compound & symmetry & theory & remark & ω$_{max}$(Γ) [cm⁻¹] \\
\hline
Na$_2$LiF$_3$ & C2/m & r²SCAN & without LO-TO splitting & 412 \\
K$_3$Ba$_3$AsP$_2$ & P$\bar{6}$2m & r²SCAN & without LO-TO splitting & 203 \\